Simulation summary

In$_2$Al$_5$Sb$_6$As (R3m) was studied in DFT-HSE06, where its calculated lowest direct band-gap energy E$_{dir}$ equals 0.605 eV. CeLi$_2$In (P4/mmm) (+1.5% shear, axes [001] and [100]) was studied in DFT-PBEsol, where its mean density of states in a window of roughly ±0.2 eV centred on E$_F$ equals 1.510 states/eV per atom, its Fermi velocity averaged over the Fermi surface equals 2.078 10⁵ m/s, its elastic strain energy equals 0.473 meV atom⁻¹ and its σ$_{shear}$ equals 0.487 GPa.